- tetragonal Hf2ZrSnO8 in P-42m: SevenNet-0 (machine-learned potential) (remark: without LO-TO splitting) highest zone-center phonon frequency 694 cm⁻¹